Q: What does r²SCAN on r²SCAN+rVV10 geometries give for an N atom (in C3H10AlN2O; bonded to 2 H and N; accepting 2 H bonds from N) of the adsorbed product of the step N-AlMe(OiPr)* + N2H4 → N-Al(OiPr)(NHNH2)* + CH4 (earlier: AlMe2(OiPr) monomer binds at N-H and loses Me as CH4) on (10-10) surface of AlN with one NH2 group bound to each outermost aluminum atom and one hydrogen atom to each outermost nitrogen atom (adsorbed at an areal density of 1.08/nm²) (remark: the product may have lower forms)?
A: The ground-state Bader charge of N is -0.79 e, the N Bader charge (core-hole state, incl. hole charge) is -0.93 e and the change in adsorbate Bader electron population from the ground state to the core-hole state (overestimates electron transfer) is 0.15.